First-principles data

lone Cu adatom on an Zr-doped Cu(111) surface (1/4 of top-layer sites substituted) / GGA-PBEsol (remark: not checked against measurements; the added element's arrangement is assumed) / hopping diffusion barrier in the easiest direction 0.669 eV / barrier for exchange with a surface atom 0.728 eV